| Crystal | Symmetry | System | Functional | Remark | Result | expt. |
|---|---|---|---|---|---|---|
| K2PbSnCl6(11-1) | P21/c, #14 | - | r²SCAN+rVV10 | perhaps lowered by a distortion | surface energy 0.25 J/m² | - |
| Nb9C8 | P63/mcm | - | r²SCAN | - | density 7.65 g/cm³; cohesive energy 7.64 eV/atom; states at Fermi level 0.357 per eV per atom | - |
| Yb2Pd6Si | R-3m, #166 | - | DFT-LDA | - | bulk modulus 152 GPa | - |
| Sr3Nb2O8 | R-3m, #166 | - | r²SCAN+rVV10 | - | density 4.77 g/cm³; energy above competing phases 79 meV/atom; cohesive energy 6.42 eV/atom | - |
| π-SnS | - | - | r²SCAN+rVV10 | - | density 4.99 g/cm³; energy above competing phases 7 meV/atom; cohesive energy 3.79 eV/atom | SnS (Pnma): cohesive energy = 682 kJ/mol (heats of formation); SnS (orthorhombic, Pnma): density = 5.22 g/cm³ (298 K) |
| Mg6Sb2Te3 | I-4m2 | neutral Te vacancy, Te-rich | r²SCAN+rVV10 | - | formation energy 3.95 eV | - |
| chalcopyrite CuFeS2(100) | - | slab: large | the study of adsorption in HSE06+D4 (starting from r²SCAN's structures) | - | adsorption energy of CO by HSE06+D4 -0.54 eV | - |
| MgZn2Be3S6 | Pna21, #33 | - | HSE | - | theoretical band gap 4.83 eV | - |
| ZnAl | P63/mmc, #194 | face: (0 0 1) | r²SCAN+rVV10 | - | share of the equilibrium shape on {0001} 8 % | - |
| BiIrMo3O12 | P21/c | - | r²SCAN | - | volume 18.6 Å³ per atom | - |
| chalcopyrite BeSiP2 | - | - | HSE06+D3 | - | magnetic moment 0.00 μB per atom | - |
| GeMoSi2Te3O2F16 | C2, #5 | - | DD-r²SCANH with spin-orbit coupling | - | excess of the least direct gap over the band gap by DD-r2SCANH 0.00 eV | - |
| Na2Mo2O7 | C2/m, #12 | - | r²SCAN | - | theoretical band gap 3.92 eV | - |
| Y3NiPd | R-3, #148 | - | r²SCAN | - | formation energy -0.50 eV per atom | - |
| Ti5N2(100) | C2/c, #15 | - | r²SCAN | - | surface energy 2.35 J/m² | - |
| RaPd5 | P6/mmm, #191 | - | GGA-PBEsol | - | volume 19.1 Å³ per atom | - |